RPBE run on diffusion of the interstitial Cu along the Σ5 (210)[001] symmetric tilt grain boundary in rock-salt ZrN (remark: not checked against measurements) finished: segregation energy from the same defect in bulk ZrN (negative if bound) = -7.11 eV